β-Si3N4 (0001) with surface densities of 6.0 nm⁻² for NH2 and 6.0 nm⁻² for NH, C atom (in C10H24N3W; bonded to N and 3 C; one of 2 alike) of the adsorbed product of the step N-H* + W(NtBu)2(NMe2)2 → N-W(NtBu)2(NMe2)* + HNMe2, coverage 0.67 per nm² by HSE06 ΔSCF on r2SCAN+rVV10 geometries (remark: its lab check passed, but had no case like this; the product may have lower forms) → core-level C 1s binding energy (from the vacuum level of the adsorbate-free surface, calibrated to one measured line) 290.22 eV
NiAl [Pm-3m, cubic], vacancy-assisted Pd migration, on Ni's site, paired with a vacancy of Ni by r2SCAN → Bader charge of Pd (in the lowest state) -2.57 e, magnetic moment of Pd (in the lowest state) 0.0 μB, relaxation volume (in the lowest state) 2.7 Å³, shortest Pd-Al distance (in the lowest state) 2.53 Å, shortest Pd-Ni distance (in the lowest state) 2.84 Å
an adlayer of SiH3 on Si-terminated C54-TiSi2(111), 1.36 nm² cell by optB88-vdW//rev-vdW-DF2 (remark: not checked against measurements; the surface itself rearranges; lies above a mixture of thinner and denser layers in rev-vdW-DF2) → mean formation energy per adsorbate (7.3 per nm², against SiH4(g) and H2(g)) -0.24 eV
monoclinic HfO2, W_i center, charge +2, atom: Hf with 7 O at 2.04 to 2.31 Å and 1 W at 2.55 Å, 2.5 Å from the defect by r2SCAN ΔSCF (remark: such values missed their lab check, which had only other elements; the frozen core may make Hf's shifts 10 to 20% too large) → initial-state part of the Hf 4f shift (relative to the perfect crystal) -0.28 eV